Calculated properties

## PbTi2SiO6 (P4mm, #99), on the lattice of PbTi2GeO6
HSE06 results
calculated bandgap energy: 0.92 eV